{"compound": "amorphous InGaZnO4 (cooled at 270 K/ps)", "system": "In atom (with a share of the trapped electrons; neighbours O at 2.10, 2.11, 2.12 and 2.51 Å; nearest metal Ga at 2.76 Å; 1.8 Å from the defect) at an O vacancy (charge 0; the missing O was bonded to 1 In, 1 Ga and 2 Zn; nearest metals Ga at 1.7 Å, In at 1.8 Å, Zn at 2.5 Å, Zn at 2.6 Å and Ga at 3.4 Å)", "method": "LAK ΔSCF on r2SCAN geometries", "remark": "not checked against measurements; a learned potential made the glass", "core-level In 3d binding-energy shift (relative to its element's mean in the defect-free film) [eV]": -0.39}